Simulation summary

- Na2Zr2In2N [P-3m1]: r2SCAN+rVV10 formation energy -0.69 eV/atom
- rhombohedral Tm3DyO6 [R3, no. 146]: DFT-r2SCAN formation energy -3.94 eV/atom
- tetragonal Y3Sb5O12 [P4mm, no. 99]: DFT-r2SCAN formation energy -2.28 eV/atom
- tetragonal BiIr4W [I4/mmm, no. 139]: DFT-r2SCAN formation energy -0.18 eV/atom
- monoclinic Dy3CdO2B2H8Br4F [Pm, no. 6]: r2SCAN+rVV10 formation energy -1.52 eV/atom
- rhombohedral BeB2O4 [R-3, no. 148]: DFT-HSE06 formation energy -2.62 eV/atom
- tetragonal Ga8Cr4Y [I4/mmm, no. 139]: DFT-r2SCAN formation energy -0.25 eV/atom
- monoclinic Ir2ScNa3Te6 [C2/m, no. 12]: r2SCAN+rVV10 formation energy -0.78 eV/atom
- monoclinic MoHf3Te3O2F16 [C2, no. 5]: r2SCAN+D4 formation energy -3.08 eV/atom
- AlSbO3(SeO3) [P3]: r2SCAN+D4 formation energy -1.59 eV/atom
- tetragonal Pb2GaTa4 [I4/mmm, no. 139]: DFT-r2SCAN formation energy 0.10 eV/atom
- orthorhombic PbBiO5I [Aem2, no. 39]: r2SCAN+rVV10 formation energy -0.92 eV/atom